Simulation summary

A Sr-for-Ga substitution in β-gallium(III) oxide (charge +2, spin 3/2, on the Ga site with 6 O at a mean 2.00 Å, about Cs symmetry, nucleus: O with 3 Ga at 1.92 to 2.07 Å, 5.18 Å from the atom with the most spin) was studied in DD-PBE0 on HSE06 geometries (remark: a lower, rearranged state exists; a state with opposed spins is lower; the ground state is unsure), where its a_iso(¹⁷O) equals -28.3 MHz, its ¹⁷O anisotropic hfi parameter (A∥ − a)/2 equals -23.5 MHz, its oxygen-17 quadrupole coupling constant (QCC) equals -3.25 MHz and its spin density integrated over the atom's Voronoi cell equals 0.431 electrons.
Within HSE06, a Bi-for-Al substitution in alpha-aluminum oxide (space group R3̄c) (charge +1, spin 1/2, about C3 symmetry, nucleus: O with 3 Al at 1.84 to 1.98 Å and 1 Bi at 2.08 Å, 2.08 Å from the atom with the most spin, mean of 3 alike) is found to have an a_iso(¹⁷O) of -72.1 MHz, a ¹⁷O anisotropic hfi parameter (A∥ − a)/2 of -32.0 MHz, a spin density integrated over the atom's Voronoi cell of 0.174 electrons, a PAW-sphere s spin population of the atom of 0.009 electrons and a p contribution to the site's PAW-sphere spin magnetisation of 0.156 electrons.
A vacancy of O next to interstitial H in ZrSiO4 (space group I41/amd) (charge -2, spin 1/2, about C1 symmetry, nucleus: O with 1 Si at 1.62 Å and 2 Zr at 2.10 to 2.29 Å, 2.29 Å from the atom with the most spin) was studied in PBEsol on HSE06 geometries, where its a_iso(¹⁷O) equals -2.88 MHz, its ¹⁷O anisotropic hfi parameter (A∥ − a)/2 equals -3.16 MHz, its oxygen-17 quadrupole coupling constant (QCC) equals -2.82 MHz and its spin density integrated over the atom's Voronoi cell equals 0.033 electrons.
Within r²SCAN on HSE06 geometries, a Mn-for-Zr substitution in monoclinic zirconium dioxide (charge 0, spin 3/2, about C1 symmetry, nucleus: O with 1 Mn at 1.93 Å and 2 Zr at 2.18 to 2.21 Å, 1.93 Å from the atom with the most spin) (remark: in a test radical the isotropic part was over 25% off the all-electron value) is found to have an a_iso(¹⁷O) of -0.53 MHz and a ¹⁷O anisotropic hfi parameter (A∥ − a)/2 of 4.10 MHz.
A Ta-for-Hf substitution paired with a S-for-O substitution in baddeleyite-type hafnia (charge 0, spin 1/2, on the O site with 3 Hf at a mean 2.08 Å, about C1 symmetry, nucleus: O with 2 Hf at 2.06 to 2.08 Å and 1 Ta at 2.10 Å, 2.1 Å from the atom with the most spin) was studied in DD-PBE0 on HSE06 geometries, where its a_iso(¹⁷O) equals 2.44 MHz, its ¹⁷O anisotropic hfi parameter (A∥ − a)/2 equals -4.31 MHz and its spin density integrated over the atom's Voronoi cell equals 0.046 electrons.
An Y vacancy paired with a Zr-for-Y substitution in cubic yttria (charge -1, spin 1/2, on the Y site with 6 O at a mean 2.28 Å and the Y site with 6 O at a mean 2.28 Å, about C1 symmetry, nucleus: O with 3 Y at 2.28 to 2.40 Å, with the most spin) was studied in HSE06 (remark: this charge is never the stable one), where its a_iso(¹⁷O) equals -40.8 MHz, its ¹⁷O anisotropic hfi parameter (A∥ − a)/2 equals -126 MHz, its oxygen-17 quadrupole coupling constant (QCC) equals -16.0 MHz, its EFG asymmetry parameter η equals 0.03, its spin density integrated over the atom's Voronoi cell equals 0.887 electrons and its PAW-sphere s spin population of the atom equals 0.012 electrons.
Within DD-PBE0 on HSE06 geometries, Os on Mg's site in MgO (space group Fm-3m) (charge +3, spin 3/2, about Oh symmetry, nucleus: O with 1 Os at 1.96 Å and 5 Mg at 2.17 to 2.33 Å, 1.96 Å from the atom with the most spin, mean of 6 alike) is found to have an a_iso(¹⁷O) of -4.01 MHz, a ¹⁷O anisotropic hfi parameter (A∥ − a)/2 of 4.28 MHz, an oxygen-17 quadrupole coupling constant (QCC) of -4.15 MHz and a spin density integrated over the atom's Voronoi cell of 0.134 electrons.
Within DD-PBE0 on HSE06 geometries, an Y-for-Hf substitution paired with a N-for-O substitution in ordered Hf₀.₅Zr₀.₅O₂ (space group Pc) (polar orthorhombic phase, Hf and Zr in alternate (001) planes, charge +3, spin 1/2, on the O site with 2 Hf and 1 Zr at a mean 2.11 Å, about C1 symmetry, nucleus: O with 1 N at 1.35 Å, 1 Hf at 2.23 Å, 1 Zr at 2.34 Å and 1 Y at 2.45 Å, 1.35 Å from the atom with the most spin) is found to have an a_iso(¹⁷O) of -16.1 MHz, a ¹⁷O anisotropic hfi parameter (A∥ − a)/2 of -24.0 MHz, an oxygen-17 quadrupole coupling constant (QCC) of -12.2 MHz and a spin density integrated over the atom's Voronoi cell of 0.130 electrons.
Within r²SCAN on HSE06 geometries, a Mn-for-Hf substitution in hafnon (hafnium silicate) (charge +2, spin 5/2, about Cs symmetry, nucleus: O with 1 Si at 1.63 Å and 2 Hf at 2.14 to 2.24 Å, 5.12 Å from the atom with the most spin, mean of 2 alike) (remark: in a test radical the isotropic part was over 25% off the all-electron value) is found to have an a_iso(¹⁷O) of -2.70 MHz and a ¹⁷O anisotropic hfi parameter (A∥ − a)/2 of -2.40 MHz.
Within HSE06, Ag on Zn's site next to a vacancy of Zn in wurtzite ZnO (space group P63mc) (charge 0, spin 1/2, about Cs symmetry, nucleus: O with 3 Zn at 2.01 Å, with the most spin) is found to have an a_iso(¹⁷O) of -55.4 MHz, a ¹⁷O anisotropic hfi parameter (A∥ − a)/2 of -128 MHz, an oxygen-17 quadrupole coupling constant (QCC) of -13.5 MHz, an EFG asymmetry parameter η of 0.01, a spin density integrated over the atom's Voronoi cell of 0.875 electrons and a PAW-sphere s spin population of the atom of 0.013 electrons.
Within HSE06, the Li interstitial paired with a Ga-for-Si substitution in quartz (silica) (space group P3₂21) (charge +1, spin 1/2, about C1 symmetry, nucleus: O with 1 Si at 1.70 Å and 1 Ga at 1.93 Å, with the most spin) (remark: HSE06, which gave the structure, may spread the hole too far) is found to have an a_iso(¹⁷O) of -50.7 MHz, a ¹⁷O anisotropic hfi parameter (A∥ − a)/2 of -127 MHz, an oxygen-17 quadrupole coupling constant (QCC) of -13.3 MHz, an EFG asymmetry parameter η of 0.61, a spin density integrated over the atom's Voronoi cell of 0.836 electrons and a PAW-sphere s spin population of the atom of 0.012 electrons.
Within r²SCAN on HSE06 geometries, a F-for-O substitution paired with an As-for-Ge substitution in rutile germania (space group P4₂/mnm) (charge +1, spin 1/2, about Cs symmetry, nucleus: O with 1 As at 1.78 Å and 2 Ge at 1.93 to 1.95 Å, 1.78 Å from the atom with the most spin) (remark: this charge is never the stable one; in a test radical the isotropic part was over 25% off the all-electron value) is found to have an a_iso(¹⁷O) of -22.9 MHz and a ¹⁷O anisotropic hfi parameter (A∥ − a)/2 of -4.88 MHz.